Computed values

formula  symmetry  system  functional  remark  result
ZrPtSe2Te2  C2/m  -  rVV10  -  volume 26.1 Å³/atom
lanthanum yttrium vanadium oxide LaYV2O8  I-4  under biaxial strain of -1% in the (100) plane  PBEsol  without LO-TO splitting  top optical phonon 838 cm-1